Computed values

crystal & space group & method & result & measured \\
\hline
MgBeSiO(BO3)2 & R3, No. 146 & r2SCAN meta-GGA & density 2.52 g/cm3; cohesive energy 6.32 eV per atom & - \\
SrY2O4 (strontium yttrium oxide) & Pnma, No. 62 & r2SCAN+rVV10 & density 5.40 g/cm3; ΔE vs. competing phases -20 meV/atom; cohesive energy 6.84 eV per atom & density = 5.28 g/cm³ (ceramic, 298 K, bulk density of sintered sample, 98.8% dense) \\